{"compound": "ordered W₀.₆₂₅Mo₀.₃₇₅", "space_group": "R32, #155", "system": "neutral Mo vacancy, calculated in a cell of 32 atoms", "method": "HSE", "DOS near E_F (about ±0.4 eV) [states/eV per atom]": 0.411}
{"compound": "Nb3 Ta4 W1", "space_group": "P4/mmm, #123", "system": "neutral W vacancy, calculated in a cell of 32 atoms", "method": "OFR2", "DOS near E_F (about ±0.4 eV) [states/eV per atom]": 1.267}
{"compound": "Cr1 S2 Sn1", "space_group": "P1̄, #2", "method": "GGA-PBEsol", "DOS near E_F (about ±0.4 eV) [states/eV per atom]": 0.489, "largest on-site spin moment [μB]": 2.380}
{"compound": "Au1 Fe2 Hf5", "space_group": "I4/mcm, #140", "method": "mBEEF", "DOS near E_F (about ±0.4 eV) [states/eV per atom]": 0.824}
{"compound": "Pd2 Si1", "space_group": "P31m, #157", "method": "HSE", "DOS near E_F (about ±0.4 eV) [states/eV per atom]": 0.174}
{"compound": "O12 Sr4 Ta1 Ti3", "space_group": "Im3̄m, #229", "system": "neutral O vacancy (next to 1 Ta and 1 Ti), calculated in a cell of 40 atoms", "method": "r2SCAN+D3(BJ)", "DOS near E_F (about ±0.4 eV) [states/eV per atom]": 0.215}
{"compound": "Sn6GeSi3", "space_group": "R3m", "system": "neutral Sn vacancy (site 1 of 6), 30-atom cell", "method": "r²SCAN", "remark": "doubtful: a label or description may not fit the structure that was computed", "DOS near E_F (about ±0.4 eV) [states/eV per atom]": 0.254}
{"compound": "Ag1 Bi2 Cu1 In12", "space_group": "I4/mmm, #139", "method": "GAM", "DOS near E_F (about ±0.4 eV) [states/eV per atom]": 0.442}
{"compound": "Mo2Al", "space_group": "P-3m1", "system": "neutral Al-on-Mo antisite, 27-atom cell", "method": "r²SCAN", "DOS near E_F (about ±0.4 eV) [states/eV per atom]": 0.455}
{"compound": "Fe2 Nb1 Pd1", "space_group": "P4/mmm, #123", "system": "neutral antisite Nb on the Fe sublattice, calculated in a cell of 32 atoms", "method": "r²SCAN", "DOS near E_F (about ±0.4 eV) [states/eV per atom]": 0.667, "spin polarization around the Fermi energy [%]": -61.98, "net μ_spin per cell [μB]": 25.1, "largest on-site spin moment [μB]": 2.569}
{"compound": "TaW3SSe7", "space_group": "Cm", "system": "neutral Se vacancy (site 2 of 7), 24-atom cell", "method": "DFT-LDA", "remark": "doubtful: the cells may differ in a second way, such as a distortion that only some of them made, so their differences needn't come from the stated change", "DOS near E_F (about ±0.4 eV) [states/eV per atom]": 0.160}
{"compound": "Ti2V3Fe", "space_group": "R-3m", "method": "HISS", "DOS near E_F (about ±0.4 eV) [states/eV per atom]": 0.627}